AlTi3N2 (No. 194) by r2SCAN → wavelength of the reflectance dip 550 nm, reflectivity at the dip 55 %
HfV4W (No. 216) by r2SCAN → wavelength of the reflectance dip 390 nm, reflectivity at the dip 53 %
BaRhSnGe (P4/nmm) by r2SCAN → wavelength of the reflectance dip 420 nm, reflectivity at the dip 43 %
Pd2PtAg9 (No. 123) by r2SCAN → wavelength of the reflectance dip 440 nm, reflectivity at the dip 46 %
YPt4Au (F-43m) by r2SCAN → wavelength of the reflectance dip 640 nm, reflectivity at the dip 49 %
Pd2Bi (No. 139) by r2SCAN → wavelength of the reflectance dip 540 nm, reflectivity at the dip 51 %
NaTl (sodium thallide) (No. 194) by r2SCAN → wavelength of the reflectance dip 480 nm, reflectivity at the dip 53 %
Y2ScGa (P4/mmm) by r2SCAN → wavelength of the reflectance dip 660 nm, reflectivity at the dip 48 %
Sc2Zn3Ga3 (No. 47) by r2SCAN → wavelength of the reflectance dip 700 nm, reflectivity at the dip 55 %
Hf4AlSnN2 (P-6m2) by r2SCAN → wavelength of the reflectance dip 570 nm, reflectivity at the dip 48 %
Ca2Zn17 (No. 166) by r2SCAN → wavelength of the reflectance dip 660 nm, reflectivity at the dip 65 %
YPd4Ag (No. 216) by r2SCAN → wavelength of the reflectance dip 540 nm, reflectivity at the dip 56 %